Simulation summary

## low-density a-InGaZnO4 model with ρ = 4.75 g·cm⁻³, metal atom (of those within 4 Å) whose 1s level changes most at an O vacancy (charge +2)
HSE06 on r²SCAN geometries results
remark: such values missed their lab check; a learned potential made the glass; some sites include a lasting rearrangement of the glass
size of the quadrupole coupling C_Q of ⁷¹Ga (highest of 8 sites where that is Ga): 62.8 MHz
scatter (1σ) of the size of the quadrupole coupling C_Q of ⁷¹Ga (over 8 sites where that is Ga): 20.8 MHz

## a-Ga-Zn-O (cation ratio Ga:Zn = 2:1), nearest metal to an H on metal at an O vacancy holding two H (charge 0)
HSE06 on r²SCAN geometries results
remark: such values missed their lab check; a learned potential made the glass
size of the quadrupole coupling C_Q of ⁷¹Ga (mean over 4 sites where that is Ga): 20.7 MHz
size of the quadrupole coupling C_Q of ⁷¹Ga (lowest of 4 sites where that is Ga): 14.9 MHz
size of the quadrupole coupling C_Q of ⁷¹Ga (highest of 4 sites where that is Ga): 26.9 MHz
scatter (1σ) of the size of the quadrupole coupling C_Q of ⁷¹Ga (over 4 sites where that is Ga): 5.1 MHz